First-principles data

LaIr in P63/mmc, Y substituting for La, 1 in 16; PET-MAD-S 1.6 (machine-learned potential); substitution energy 0.1 eV
ordered InTe$_{0.5}$Se$_{0.25}$S$_{0.25}$ in R3m, tin at the indium position (site 1 of 4), 1 in 16; r²SCAN+D3(BJ)-ATM+SOC; substitution energy 1.3 eV